Computed values

- Cu4TlS3 [P4/mmm]: optB86b-vdW density of states within about 0.4 eV of the Fermi level 0.488 states/eV per atom
- InGaS2 [P6_3mc], 2D sheet, 1 layer thick: r²SCAN+D3(BJ) (remark: doubtful) electron affinity 4.35 eV
- Sr2Bi2O5 [P21/c], neutral Bi vacancy, 36-atom cell: WC net spin moment of the cell 1 μB, largest spin moment on one atom 0.760 μB
- Ba2Au4Ga3Sn [C222], Au-site In (In_Au) (site 2 of 3), 1 in every 12 substituted: PBEsol substitution energy 0.38 eV